Computed values

compound; system; method; remark; ¹¹B isotropic HFCC [MHz]; axial part b of the boron-11 hyperfine tensor (where A∥ = a + 2b) [MHz]
hexagonal BN; beryllium–carbon complex (Be_B–C_N), at the measured lattice, charge +1, spin 1/2, about Cs symmetry, nucleus: B with 3 N at 1.44 to 1.46 Å, 1.46 Å from the atom with the most spin, mean of 2 alike, the higher in isotropic coupling's size of 2 such; r2SCAN on HSE06 geometries; in a test radical the isotropic part was over 25% off the all-electron value; -14.7; 3.16